Computed values

C on Ga's site with added H near the interface of Al2O3 on GaN(0001), 1.3 Å into the GaN from interface 1, the Ga face, (0001), of GaN against Al2O3; DFT-HSE06 (remark: one site in one model; one charge is only metastable; the passivant doesn't stay bonded at the defect; includes a wider rearrangement of the stack; this method missed its lab check); transition level above valence band of GaN (0/-2): 3.56 eV; transition level above valence band of GaN (-1/-2): 3.25 eV
O vacancy with 2 N in place of 2 O beside it near the interface of SiO2 on the polar faces of GaN, 0.7 Å into the amorphous SiO2 from interface 1, the Ga face, (0001), of GaN against SiO2; HISS (remark: one site in one model; a metastable level in HSE06; involves a charge at which two N have bonded as N2 or its anion; the defect moves or rebonds away from this site; includes a wider rearrangement of the stack; its depth differs with its charge; the same calculation in HSE06 missed its lab check); transition level above valence band of GaN (+3/+2): 2.04 eV
N vacancy with added H and F near the interface of Si3N4 on the polar faces of GaN, 1.4 Å into the GaN from interface 1, the Ga face, (0001), of GaN against Si3N4; DFT-r2SCAN (remark: one site in one model; a metastable level in HSE06; the same calculation in HSE06 missed its lab check); transition level above valence band of GaN (+3/+2): 1.74 eV; transition level above valence band of GaN (+2/+1): 1.14 eV
near-interface H_i at the GaN(0001)/Al2SiO5 interface, 2.8 Å into the amorphous Al2SiO5 from interface 2, the N face, (000-1), of GaN against Al2SiO5, bonded to 1 O at charge +1, bonded to 1 Al at charge -1; DFT-r2SCAN (remark: one site in one model; one charge is only metastable; its depth differs with its charge; the same calculation in HSE06 missed its lab check); transition level above valence band of GaN (+1/0): 4.03 eV
V_N+F defect near the interface of a pseudomorphic Al0.25Ga0.75N film on GaN(0001), 1.0 Å into the Al0.25Ga0.75N from interface 1, the Ga face, (0001), of GaN against Al0.25Ga0.75N; TASK (remark: one site in one model; the same calculation in HSE06 missed its lab check); transition level above valence band of GaN (+2/0): 2.51 eV
oxygen vacancy near the HfO2/GaN(0001) interface, 3.0 Å into the amorphous HfO2 from interface 1, the Ga face, (0001), of GaN against HfO2, at a site bonded to 3 Hf; TASK (remark: one site in one model; one charge is only metastable; the glass itself may hold the carrier; the defect moves or rebonds away from this site; a lower structure may be missing; the same calculation in HSE06 missed its lab check); transition level above valence band of GaN (+2/0): 3.71 eV